Computed values

According to r²SCAN, an O atom (bonded to 2 In, 1 Ga and 1 Zn at 1.96 to 2.23 Å) in amorphous 1:4:1 indium-gallium-zinc oxide (quenched structure 8, no defects) (remark: such values missed their lab check; a learned potential made the glass) has an oxygen-17 quadrupolar coupling C_Q of 2.04 MHz and a quadrupole asymmetry parameter η of 0.80.
According to BEEF-vdW on rev-vdW-DF2 geometries, an ordered monolayer of the phosphonic acid C8H19O3P (R-PO(OH)2 → RPO3H* + H*, R = octyl, H* on a surface anion) on clean (001) surface of monoclinic ZrO2 (3.73 × 10¹⁴ molecules/cm², 1 per cell) (remark: this kind of calculation missed its lab check; such changes were mostly too negative; the surface may rebuild to a lower form) has a work function shift ΔΦ on coating (vacuum-level step, excluding band bending) of -1.07 eV.
At the HSE06 ΔSCF on r2SCAN geometries level, the Zr–H complex (Zr_Al–H_i) in w-AlN (charge 0, atom: N with 4 Al at 1.91 to 1.95 Å and 1 Zr at 2.92 Å, 2.9 Å from the defect) (remark: such values missed their lab check) shows a N 1s BE shift vs. pristine crystal of 0.37 eV.
According to r²SCAN, a C atom occupying an O lattice site in B1 MgO (total magnetic moment 0 μB for q = +4 and 1 μB for q = +3) (remark: it has rearranged away from the named sites; one charge is never the lowest (negative U); an unsure charge correction) has a mass-weighted lattice relaxation ΔQ between the +4 and +3 charge states of 4.15 amu^½ Å and a largest atomic displacement between the +4 and +3 charge states of 0.52 Å.
According to LAK on r2SCAN geometries, an O atom (bonded to 3 Ga; 3.61 Å from the defect) at interstitial H (charge -1; as H on metal; nearest metals Zn at 1.6 Å, Zn at 2.0 Å, Zn at 3.2 Å, Ga at 3.2 Å and Zn at 3.5 Å) in amorphous Ga-Zn oxide (Ga:Zn = 1:1) (remark: such values missed their lab check; a learned potential made the glass; usually not the lowest form at this charge) has an oxygen-17 quadrupolar coupling C_Q of 5.31 MHz.
According to RPBE//r2SCAN+rVV10, the reaction 1/2 Cl2(g) → Cl(surface) on Cl-adsorbed Ru(10-10) (θ = 2.2 Cl/nm², initially adsorbate-free surface) (0.92 nm² surface cell) (remark: r2SCAN+rVV10 missed its lab check; its electronic state is in doubt; r2SCAN+rVV10's magnetism here may be an artefact) has an avg. reaction energy, zero to current coverage of -2.22 eV and an incremental reaction energy, averaged from 1.1 per nm² up to this coverage of -2.22 eV.
At the LAK on r2SCAN geometries level, an O atom (bonded to 1 In and 2 Ga; 2.60 Å from the defect) at interstitial H (charge +1; as a hydroxyl; nearest metals Ga at 2.2 Å, Ga at 2.5 Å, In at 2.7 Å, In at 2.8 Å and Ga at 2.8 Å) in amorphous In-Ga oxide (In:Ga = 2:1) (remark: such values missed their lab check; a learned potential made the glass) shows an oxygen-17 quadrupolar coupling C_Q of -4.09 MHz.
At the B3LYP-D4/C-PCM level, the intermediate in the aqueous cleavage of the Ge-O bond of GeH(GeH3)2-OH (a cluster model of germanium) by OH⁻ (3 further explicit waters, etchant at 1 mol/L, associative path; at this point: adduct) shows a Ge–O distance to the leaving group of 2.065 Å.
At the r²SCAN level, an O vacancy with added H and F near the interface of amorphous HfO2 on amorphous InGaZnO4 (in the amorphous HfO2, 5.7 Å away from interface 1) (remark: one site in one model; this method missed its lab check) shows an O-H bond length, charge state +2 of 0.972 Å, an ωe of the O-H stretch, charge state +2 of 3644 1/cm, a fundamental O-H stretch frequency (anharmonic), charge state +2 of 3456 1/cm, a harmonic O–²H stretching frequency, charge state +2 of 2653 1/cm and an anharmonic O-deuterium stretching vibrational frequency in the +2 charge state of 2553 1/cm.
According to r²SCAN, the P–vacancy complex (P_N–V_Ga) in hexagonal GaN (total magnetic moment 0 μB for q = -1 and 1 μB for q = -2) (remark: the same atoms are lower as another defect; such energies were too low in their lab check) has a vertical electron photoionization energy of the defect in charge state -2 of 1.07 eV and a vertical emission energy for radiative hole capture at charge state -2 of 1.30 eV.
According to r2SCAN molecular dynamics, one impact of a neutral 25 eV Ar atom on NH2/NH-bearing β-Si3N4(0001) (6.0 and 6.0 per nm² respectively) after 4.0 exchanges per nm² of NH2 for Cl (normal incidence, aimed 0.1 Å from the highest Si atom, on a line passing 0.53 Å from H 0.8 Å above the top and 0.93 Å from N at the top, slab at 0 K, depth measured below the host's highest atom, negative above it) (remark: the total energy wasn't well conserved; one trajectory, not a mean) has a slab kinetic energy at 1.2 fs of 0.00 eV, a slab kinetic energy at 7.1 fs of 0.00 eV, a slab kinetic energy at 13 fs of 0.03 eV, a slab kinetic energy at 18.9 fs of 1.11 eV, a slab kinetic energy at 24.8 fs of 4.30 eV and a slab kinetic energy at 26.3 fs of 5.30 eV.
According to r2SCAN ΔSCF on HSE06 geometries, an N atom (bonded to 3 Si at 1.75 to 1.90 Å; 3.2 Å from the defect's centre; 3.1 Å into the amorphous Si3N4 from the interface) at an O vacancy (charge 0; 0.3 Å into the amorphous Si3N4 from the interface) in a stack of Si3N4 capped with SiO2 (remark: atoms' shifts narrowly missed their lab check; one small model of the interface) has a N 1s core-level shift with respect to the mean binding energy in the interior of a-Si3N4 without the defect of 0.39 eV.
According to r²SCAN, an O atom (bonded to 3 In and 1 Ga; 2.91 Å from the defect) at an O vacancy holding two H (charge +2; as one H on metal and a hydroxyl; the missing O was bonded to 4 In; nearest metals In at 2.2 Å, In at 2.2 Å, In at 2.2 Å, In at 2.7 Å and In at 3.8 Å) in a-InGaO (In:Ga = 3:1) (remark: such values missed their lab check; a learned potential made the glass; the sign means little, as η is near 1) has an oxygen-17 quadrupolar coupling C_Q of 3.22 MHz and a quadrupole asymmetry parameter η of 0.93.
According to RPBE//rev-vdW-DF2, the reaction Al(CH3)2Cl* → Al(CH3)Cl* + CH3* on Al/Ni-terminated NiAl(110) precovered with 3.7 (Cp) per nm² (1.64 nm² cell) has an activation energy (Ea) relative to the adsorbed reactant state of 1.62 eV and a transition-state energy relative to the gas-phase reactant of 1.69 eV.
At the TASK level, V_N near the Si3N4/GaN interface on the polar faces of GaN (1.8 Å into amorphous Si3N4 from interface 2 (N face, (000-1), of GaN), site bonded to 3 Si) (remark: one site in one model; the glass itself may hold the carrier; the same calculation in HSE06 missed its lab check) shows a +3/+2 trap level above the GaN valence band edge of 0.60 eV.
At the binary-encounter-Bethe (BEB) theory on G0W0 levels//ωB97X-D3(BJ) level, gaseous TiCl3I (name: trichloroiodotitanium) (remark: not checked against measurements) shows a σ_ion (total, electron impact, 12 eV) of 0.590 Å², a σ_ion (total, electron impact, 15 eV) of 3.34 Å², a σ_ion (total, electron impact, 20 eV) of 8.10 Å², a σ_ion (total, electron impact, 30 eV) of 13.9 Å², a σ_ion (total, electron impact, 50 eV) of 18.0 Å² and a σ_ion (total, electron impact, 70 eV) of 18.5 Å².
According to r2SCAN+rVV10, a Si dangling bond (backed by three Si, a centre of the Pb family) near the interface of SiO2 on Si(110) (0.9 Å into the Si from interface 1, total charge 0, reaction: Si• + NH3 → Si-NH2 + H) (remark: one path at one site in one model; the bonds that change differ from those named; the released atom ends up bonded, not free; the products have a lower arrangement; not checked against measurements) has a final-state energy on the reaction path, measured from the unreacted neutral dangling bond and isolated NH3 of 0.15 eV.
According to binary-encounter-Bethe (BEB) theory on G0W0 levels//ωB97X-D3(BJ), gaseous Pd(NH2)(acac) (name: (acetylacetonato)(amido)palladium) (remark: not checked against measurements) has a σ_ion (total, electron impact, 10 eV) of 0.486 Å², a σ_ion (total, electron impact, 12 eV) of 1.77 Å², a σ_ion (total, electron impact, 15 eV) of 4.24 Å², a σ_ion (total, electron impact, 20 eV) of 9.54 Å², a σ_ion (total, electron impact, 30 eV) of 17.2 Å² and a σ_ion (total, electron impact, 50 eV) of 23.8 Å².
According to RPBE//r2SCAN+rVV10, the removal of one surface atom as H2O(g) on restructured low-cristobalite SiO2(101) carrying NH2, after uptake of 3.7 HF nm⁻² (1.63 nm² surface cell) (remark: not checked against measurements; an upper bound; the surface is metastable, as it has a lower form) has a minimum removal energy over the sites sampled, any ligands coming from the surface of 1.38 eV.
According to LAK on r2SCAN geometries, an In atom (bonded to 6 O; 3.04 Å from the defect) at interstitial H (charge -1; as a hydroxyl; nearest metals Zn at 2.3 Å, In at 2.5 Å, Ga at 2.8 Å, In at 3.0 Å and Zn at 3.2 Å) in amorphous 5:1:6 indium-gallium-zinc oxide (remark: such values missed their lab check, which had only other elements; a learned potential made the glass; it may ionize in a larger cell; metals trap two of the electrons, and in HSE06 such forms are almost never as stable as charge +1; includes a lasting rearrangement of the glass) has a C_Q (e²qQ/h) of ¹¹⁵In of 100 MHz.
At the HSE06 on r2SCAN+rVV10 geometries level, wurtzite AlN with C on 2.08% of the anion sites and O on 2.08% of the anion sites (stress-free, Al48CN46O cell) (remark: this method missed its lab check) shows a theoretical bandgap energy (counting any defect levels) of 5.06 eV.
At the GGA-PBEsol level, tetragonal (P42/nmc) ZrO2 with Sc on 12.5% of the cation sites and compensating vacancies on 3.12% of the O sites (clamped to the polar phase's (001) plane at 0% biaxial strain, in its own lowest orientation, one quasi-random Zr28Sc4O62 cell) (remark: not checked against measurements) shows an average high-frequency dielectric constant ε∞ of 5.42.
At the G0W0@ωB97X-D3(BJ)//ωB97X-D3(BJ) level, gaseous BCl2(acac) (name: (acetylacetonato)dichloroborane) shows an EB of occupied level 7 (numbered from the HOMO, degenerate levels grouped) of 13.9 eV, an EB of occupied level 8 (numbered from the HOMO, degenerate levels grouped) of 14.0 eV, an EB of occupied level 9 (numbered from the HOMO, degenerate levels grouped) of 14.9 eV, an EB of occupied level 10 (numbered from the HOMO, degenerate levels grouped) of 15.4 eV, an EB of occupied level 11 (numbered from the HOMO, degenerate levels grouped) of 15.9 eV and an EB of occupied level 12 (numbered from the HOMO, degenerate levels grouped) of 16.0 eV.
According to HISS, a Si dangling bond (backed by two Si and one Ge) with added F near the interface of SiO2 on Si0.5Ge0.5(001) strained to Si (0.8 Å into the Si0.5Ge0.5 from interface 2) (remark: one site in one model; shallow levels aren't counted; a lower structure may be missing) has a q (E_VBM ≤ EF ≤ E_CBM, Si0.5Ge0.5) of 0.00 e.
At the r2SCAN+rVV10 level, one S atom on free-standing monolayer 1H-WSe2 with two Se vacancies, one in each face and as close as they can be (at the maximum of the minimum-energy path through the sheet) (remark: bonds of the sheet break open) shows a guest–midplane distance of 0.00 Å, a QTAIM charge of S of -0.90 e, a magnetic moment in the PAW sphere of S of 0.10 Bohr magnetons, a d_min(guest S–sheet W) of 2.25 Å, a largest sheet-atom displacement of 0.64 Å and a distortion energy of the sheet of 3.81 eV.
According to HSE06 on r2SCAN geometries, a Zn atom (bonded to 4 O; 3.17 Å from the defect) at interstitial H (charge +1; as a hydroxyl; nearest metals In at 2.6 Å, In at 2.6 Å, In at 2.7 Å, Zn at 2.8 Å and Zn at 2.9 Å) in a-InZnO (In:Zn = 2:1) (remark: such values missed their lab check; a learned potential made the glass) has a ⁶⁷Zn C_Q of 8.1 MHz.
According to optB88-vdW//rev-vdW-DF2, the surface reaction CH3CH2I_ads → C2H5_ads + I_ads on Ir(111) with 7.8 × 10¹⁴ cm⁻² of preadsorbed CO (surface cell area 1.03 nm²) (remark: the same calculation in rev-vdW-DF2 missed its lab check on clean surfaces' barriers; the barrier may be too high, as the path starts above the reactants' lowest state; the layer rearranges into a higher form than its reference, and a lower one may exist; further bonds break past the saddle) has a coverage-induced shift of the transition-state energy from its clean-surface value, both relative to the gas phase of 0.94 eV.
According to RPBE//rev-vdW-DF2, SiHCl3* dissociation to SiCl3* + H* on the (110) face of Si-terminated Mo3Si carrying 3.0 CO per nm² (surface cell area 1.35 nm²) (remark: the reactant is unbound in this method, so this means little) has an activation energy (Ea) relative to the adsorbed reactant state of 0.28 eV.
At the PBE0-D3(BJ)/SMD//B3LYP-D4 level, the aqueous oxidation of the Si-H bond in Si(OH)3-H by H2O2 with HCl (3 explicit H2O added, c(etchant) = 1 mol/L, etchant parts already associated, alternative path other than the lowest, multistep oxidation) (remark: this method missed its lab check) shows a largest free energy barrier at 25 °C measured from the reactants or any preceding minimum of 95.0 kJ/mol.
At the PBEsol on r2SCAN geometries level, an interstitial Pt atom in Ta5N6 [P63/mcm] (remark: not checked against measurements) shows a solution energy of Pt relative to bulk Pt of 5.47 eV.
According to ωB97M-V/SMD//B3LYP-D4, the intermediate in the aqueous cleavage of the Ge-O bond of Ge(SiH3)3-OH (a cluster model of SiGe) by HF2⁻ (3 further explicit waters, etchant at 1 mol/L, associative path; at this point: adduct) has a Ge-O WBO (bond to leaving group) of 0.16, an IAO charge on the central Ge atom of 0.36 e, a leaving-oxygen IAO charge of -0.80 e and a Ge-F WBO (newly formed bond) of 0.47.
At the r²SCAN level, an O atom (bonded to 2 In and 1 Ga; to 3 In and 1 Ga without the defect; 3.86 Å from the defect) at an O vacancy (charge 0; the missing O was bonded to 3 In; nearest metals In at 1.9 Å, In at 1.9 Å, In at 2.5 Å, In at 3.0 Å and Ga at 3.4 Å) in amorphous In-Ga-Zn oxide (In:Ga:Zn = 3:2:1) (remark: not checked against measurements; a learned potential made the glass; with the core hole its sign may differ) shows an O 1s binding energy shift in the initial-state approximation, relative to the O mean in the pristine film of -0.13 eV and an initial-state O 1s core-level binding energy shift relative to the same atom in the defect-free structure of -0.40 eV.